PtSnTaS₆ (P3m1, no. 156), -2% uniaxial strain along [1-100] by rev-vdW-DF2 -> average Poisson strain 0.644 %
ordered Si₀.₅Ge₀.₂₅Sn₀.₂₅ (R3m, no. 160), +1.6% uniaxial strain along [1-100] by DFT-r2SCAN -> average Poisson strain -0.307 %